NiSe2 in P-3m1, sheet, 5 layers
functional: LDA (VWN)
calculated VBM–CBM gap: 0.00 eV

CoTeI in P2_1/m
functional: SCAN
calculated VBM–CBM gap: 0.60 eV

TaAu intermetallic, (101)-oriented film, about 8 Å thick ({221} on the underlying cubic axes), with Pd for the outermost Au
functional: DFT (PBEsol)
calculated VBM–CBM gap: 0.00 eV

barium zinc aluminum germanide (BaZn2AlGe) in I4mm, (1 0 0) surface, 8.9 Å film
functional: HSE06 hybrid DFT
calculated VBM–CBM gap: 0.00 eV

beryllium zinc sulfide (BeZnS2) in Pmc2_1, (0 1 0) surface, 6.3 Å film
functional: HSEsol
calculated VBM–CBM gap: 4.25 eV

PdNi2Sn4 intermetallic in R-3m, (0001) surface, 8.9 Å film
functional: HSE06 hybrid DFT
calculated VBM–CBM gap: 0.00 eV

Cd6S5Se in Cm
functional: HSE06 hybrid DFT
calculated VBM–CBM gap: 1.74 eV

GeI2 in P-3m1, ultrathin sheet, 4 layers
functional: HSE06 hybrid DFT
calculated VBM–CBM gap: 2.65 eV

ZrTiPt2Pd4 intermetallic in P4/mmm
functional: optB88-vdW
calculated VBM–CBM gap: 0.00 eV

potassium lithium arsenide (KLi2As) in R-3m
functional: rev-vdW-DF2
calculated VBM–CBM gap: 0.38 eV

CsLiTiF6 in P312, (11-20) surface, 10.6 Å film
functional: N12-SX
calculated VBM–CBM gap: 4.34 eV

Au3ZnSn3 intermetallic in R-3
functional: sX-LDA
calculated VBM–CBM gap: 0.00 eV

AgCu intermetallic in P4/nmm
functional: r2SCAN meta-GGA
calculated VBM–CBM gap: 0.00 eV

RbAgH2Br4 in I222
functional: DFT-LDA
calculated VBM–CBM gap: 2.91 eV

CdAl4As4Se (11-20) surface in R3m, 8.1 Å film
functional: LAK
calculated VBM–CBM gap: 1.93 eV

ScAg2Zn in P4mm, (110) surface, 9.4 Å film
functional: HSE06 hybrid DFT
calculated VBM–CBM gap: 0.00 eV